Simulation summary

Task: estimate the DFT-PBEsol result for AgSi2As3 (Cc).
Answer: V/N 22 Å³ per atom

Task: estimate the DFT-PBEsol result for CaZnBiSb (I4/mmm).
Answer: near-Fermi-level density of states (DOS, window half-width ≈ 0.2 eV) 0.212 states/eV per atom

Q: What does DFT (LDA) give for MnFe3Al2 (Cmmm) (at 8 GPa)?
A: The net spin moment is 0.2 μB/atom.

Task: estimate the MACE-MPA-0 (machine-learned potential) result for CsCu2P (I41/amd).
Answer: elastic modulus C11 40.67 GPa, elastic modulus C12 45.21 GPa, elastic modulus C13 30.66 GPa, elastic modulus C33 32.23 GPa and elastic modulus C44 -3.18 GPa

Q: What does DFT (LDA) give for Au2HgSiS3Se (Cm)?
A: The calculated VBM–CBM gap is 0.2 eV.

Task: estimate the DFT-HSE06 result for Mg2Zn2SSe3 (P-421m).
Answer: V/N 24 Å³ per atom

Q: What does GW (G₀W₀@r2SCAN) give for ordered Hg0.25Zn0.75S (P3m1) (+2% biaxial strain in the (0001) plane)?
A: The calculated Eg (direct) is 1.936 eV.

Task: estimate the DFT (LDA) result for Sr2MgPd4Sb3 (P-4m2).
Answer: near-Fermi-level density of states (DOS, window half-width ≈ 0.2 eV) 0.415 states/eV per atom

Task: estimate the DFT-r2SCAN result for NbPd2 (Immm) (+3% uniaxial strain along [100]).
Answer: near-Fermi-level density of states (DOS, window half-width ≈ 0.2 eV) 0.590 states/eV per atom, average band velocity magnitude at EF 5.185 10⁵ m/s, energy relative to the unstrained structure 6.007 meV/atom and applied uniaxial stress (σ > 0 for tension) 3.712 GPa

Task: estimate the DFT-PBEsol result for TiAl2 (Cmmm) (+2.25% shear strain between [001] and [010]).
Answer: calculated VBM–CBM gap 0.0 eV

Task: estimate the TPSS result for HfTa4C3N (Cm) (+1% uniaxial strain along [100]).
Answer: calculated VBM–CBM gap 0.0 eV

Task: estimate the PET-OMat-S (machine-learned potential) result for VPt4Si5 (P3m1) (+2.4% biaxial strain in the (0001) plane).
Answer: V/N 17 Å³ per atom

Task: estimate the CAM-B3LYP result for β-CuGaO2 (-1.6% uniaxial strain along [001]).
Answer: strong-absorption edge at α = 10 × 10⁴ cm⁻¹ 4.590 eV, spectral reflectance at 589 nm 9.558 %, n at 589 nm 1.895, extinction coefficient k at 589 nm 0.000, n at 193 nm 2.062 and extinction coefficient k at 193 nm 0.447

Task: estimate the DFT (LDA) result for Co4InSn2Sb (I4/mmm) (on the lattice of Ag4InSn2Sb).
Answer: net spin moment 0.4 μB/atom

Q: What does HISS give for Nb6Fe7 (R-3m) (at 4 GPa)?
A: The near-Fermi-level density of states (DOS, window half-width ≈ 0.4 eV) is 0.541 states/eV per atom, the spin polarisation in the vicinity of the Fermi level is 32.18 % and the highest spin moment of any atom is 2.962 μ_B.

Task: estimate the SevenNet-l3i5 (machine-learned potential) result for Co4Ag3 (R-3m).
Answer: bulk elastic modulus 154 GPa

Task: estimate the HSE12 result for Ir2Rh4Al3Ga3 (Pmmm) (+0.8% uniaxial strain along [100]).
Answer: energy relative to the unstrained structure 0.799 meV/atom and applied uniaxial stress (σ > 0 for tension) 2.328 GPa

Q: What does DFT-PBEsol give for Rb2NaNF6 (Fm-3m)?
A: The E_f is -1.6 eV/atom.

Q: What does EAM (force field) give for MgZr6Al (Amm2)?
A: The shear sound speed (polycrystalline) is 2.209 km/s and the Debye characteristic temperature from elastic data is 262.8 K.

Task: estimate the DFT-r2SCAN result for RuCu4Al2 (I4mm).
Answer: E_f 0.1 eV/atom

Q: What does DFT (LDA) give for Ba2SBr2 (R-3m)?
A: The V/N is 34 Å³ per atom.

Task: estimate the DFT-r2SCAN result for MgCd4STe4 (I-4m2).
Answer: E_f -0.7 eV/atom

Task: estimate the rVV10 result for MnVCl4I2 (C2/m).
Answer: lowest zone-center optical phonon frequency (negative if imaginary) 41.54 1/cm

Q: What does DFT-PBEsol give for Ir4NiCu (P3m1) (on the lattice of Co4NiCu)?
A: The calculated VBM–CBM gap is 0.0 eV.